Calculations on ZnCuYCa (P4mm, no. 99) with r2SCAN yield a plasma frequency of 3.98 eV, a rms Fermi velocity of 4.80 ×10⁵ m/s, a resistivity times mean free path of 15.9 ×10⁻¹⁶ Ω m², a lowest plasma frequency of 3.10 eV, a highest plasma frequency of 4.36 eV and a resistivity times mean free path along best axis of 14.0 ×10⁻¹⁶ Ω m².

Calculations on GaZnPr (P63/mmc, no. 194) with r2SCAN yield a plasma frequency of 3.28 eV, a rms Fermi velocity of 4.89 ×10⁵ m/s, a resistivity times mean free path of 26.5 ×10⁻¹⁶ Ω m², a lowest plasma frequency of 2.05 eV, a highest plasma frequency of 3.74 eV and a resistivity times mean free path along best axis of 22.2 ×10⁻¹⁶ Ω m².